r²SCAN+rVV10 shifted to the HSE06 gap predicts that K4H3Br (P-3m1) has an ordinary-ray index of refraction at a wavelength of 589 nm of 1.65 and an index of refraction for c-polarized light (589 nm) of 1.64. r2SCAN predicts that tetragonal Co2 Ti2 Zn1 (P4/mbm) (remark: metallic, and in good metals electrons carry most of the heat) has a Pugh ratio (K/G) of 2.53, a longitudinal sound velocity vL of 5.62 km s⁻¹, a S-wave velocity VS of 2.86 km s⁻¹, a mean sound velocity vm of 3.21 km s⁻¹, a Debye temperature θD of 401 K and a minimum lattice thermal conductivity of 1.1 W/mK. Experimentally, Ca3 O7 Ti2 (Cmc21) has a refractive index of 2.22 (at 589 nm, greatest principal value). r²SCAN shifted to the HSE06 gap gives orthorhombic Ca3 O7 Ti2 (Cmcm) a n(0) of 2.12, a high-frequency dielectric constant of 4.49, a refractive index at 589 nm of 2.19, an optical anisotropy Δn in the long-wavelength limit of 0.047, an optical anisotropy Δn (589 nm) of 0.050 and an Abbe value of 22. r2SCAN gives tetragonal Ca2 Ga4 Sn1 Zn3 (P-4m2) a ρλ along the worst axis of 84.6 ×10⁻¹⁶ Ω m².